| formula | space group | functional | hull distance [meV atom⁻¹] | cohesive energy [eV/atom] | crystallographic density D<sub>x</sub> [g/cm^3] |
|---|---|---|---|---|---|
| SrB<sub>4</sub>Se<sub>7</sub> | Pmn2<sub>1</sub> | r2SCAN | 40 | 4.22 | 4.89 |